Simulation summary

| Compound | Symmetry | Functional | Average distance from Hg to its 4 nearest neighbors [Å] | Average distance from Zn to its 4 nearest neighbors [Å] |
|---|---|---|---|---|
| HgZn3Se2Te2 | Cm | DFT-r2SCAN | 2.741 | 2.562 |